r2SCAN predicts that TiSnS4 (space group I-4) has a lowest optical phonon at the zone centre (negative if imaginary) of 80.53 cm⁻¹.

PBEsol predicts that ZnBa2N2 (space group I4/mmm) ((100) plane strained biaxially by -1%) has a lowest optical phonon at the zone centre (negative if imaginary) of 70.91 cm⁻¹.

PBEsol gives InGa2P3 (space group I-4m2) a lowest optical phonon at the zone centre (negative if imaginary) of 71.94 cm⁻¹.

PET-OMat-S (machine-learned potential) predicts that Co2PtIrSi4 (space group Pm) has a lowest optical phonon at the zone centre (negative if imaginary) of 99.14 cm⁻¹.

PBEsol gives BaS2 (space group C2/c) ((001) plane strained biaxially by +1%) a lowest optical phonon at the zone centre (negative if imaginary) of 68.34 cm⁻¹, a mean electronic relative permittivity of 5.408 and a long-wavelength refractive index (mean over directions) of 2.325.

PET-OMAD-S (machine-learned potential) gives Ge7C (space group P3m1) a lowest optical phonon at the zone centre (negative if imaginary) of 47.91 cm⁻¹.

PBE predicts that SnLi2Pb (space group Fm-3m) has a lowest optical phonon at the zone centre (negative if imaginary) of -25.06 cm⁻¹.

SevenNet-l3i5 (machine-learned potential) gives ZrSi7C8 (space group P3m1) a lowest optical phonon at the zone centre (negative if imaginary) of 40.01 cm⁻¹.

PET-OMat-S (machine-learned potential) predicts that SnPbPCl (space group R3m) has a lowest optical phonon at the zone centre (negative if imaginary) of 57.35 cm⁻¹.

PET-OMat-S (machine-learned potential) gives a 2D form of PbSe a lowest optical phonon at the zone centre (negative if imaginary) of 30.06 cm⁻¹.

PET-OMAD-S (machine-learned potential) predicts that GaZn4CdOs2 (space group R-3m) has a lowest optical phonon at the zone centre (negative if imaginary) of 45.57 cm⁻¹.

CHGNet 0.3.0 (machine-learned potential) gives HfWO5 (space group I4mm) a lowest optical phonon at the zone centre (negative if imaginary) of -149.1 cm⁻¹.

PET-OMat-S+D3(BJ) (machine-learned potential) predicts that 1T-HfSe2 (space group P-3m1) ((0001) plane strained biaxially by -0.5%) has a lowest optical phonon at the zone centre (negative if imaginary) of 87.55 cm⁻¹.

PET-MAD-S 1.6 (machine-learned potential) predicts that ordered Ta0.25Nb0.75N (space group Pmm2) has a lowest optical phonon at the zone centre (negative if imaginary) of 140.4 cm⁻¹.

PBEsol predicts that Pd3Au (space group Pm-3m) (fixed AuCu3 cell) has a lowest optical phonon at the zone centre (negative if imaginary) of 183.2 cm⁻¹.

PBEsol predicts that AlScCu2O4 (space group P-3m1) has a lowest optical phonon at the zone centre (negative if imaginary) of 57.06 cm⁻¹ and a mean electronic relative permittivity of 5.899.

PBE predicts that LuLaF6 (space group P2/m) has a lowest optical phonon at the zone centre (negative if imaginary) of -54.05 cm⁻¹.

PET-OMat-S (machine-learned potential) predicts that FeAgC2O6 (space group R-3) (-3% uniaxial strain parallel to [0001]) (remark: not the ground state) has a lowest optical phonon at the zone centre (negative if imaginary) of 100.4 cm⁻¹.

PET-OMat-S (machine-learned potential) gives Nb2TaHf2C5 (space group C2/m) a lowest optical phonon at the zone centre (negative if imaginary) of 123.7 cm⁻¹.

PET-OMat-S (machine-learned potential) gives Ga5AlP3As3 (space group Cm) a lowest optical phonon at the zone centre (negative if imaginary) of 65.86 cm⁻¹.

SevenNet-l3i5 (machine-learned potential) gives BiLiO3 (space group R-3c) a lowest optical phonon at the zone centre (negative if imaginary) of -151.7 cm⁻¹.

revPBE predicts that a 2D form of SnSe2 (biaxially strained in plane by -1.2%) has a lowest optical phonon at the zone centre (negative if imaginary) of 104.7 cm⁻¹.

r2SCAN gives RuSi2 (space group Fm-3m) a lowest optical phonon at the zone centre (negative if imaginary) of 256.4 cm⁻¹.

PBE predicts that defect chalcopyrite Ga2CdS4 has a lowest optical phonon at the zone centre (negative if imaginary) of 79.22 cm⁻¹, a mean electronic relative permittivity of 5.835, a long-wavelength refractive index (mean over directions) of 2.416 and a birefringence (extraordinary less ordinary index) of 0.002. Experimentally, it has an electronic permittivity of 6.2 (along c, 300 K) and a refractive index of 2.3 (single crystal, at 500 nm, in the basal plane).